At the r2SCAN on r2SCAN+rVV10 geometries level, a W atom (bonded to 6 C, and to W of the surface) of intact adsorbed W(CO)6 on bare W(110) (coverage 0.88 per nm²) (remark: partly dissociated, with a bond stretched by over 18%; at best metastable, as a reacted form is lower) shows a ground-state QTAIM charge of W of 1.33 e, a Bader charge of W with the core hole (hole charge included) of 0.95 e and a Bader electrons gained by the adsorbate upon core-hole creation (overestimates the charge transfer) of 1.02.
According to r2SCAN, the complex formed by a tungsten substitutional on hafnium and a zirconium substitutional on hafnium in monoclinic hafnium(IV) oxide (charge +2, atom: W with 7 O at 1.87 to 2.19 Å, part of the defect) has a W Bader charge q (ground state) of 3.05 e.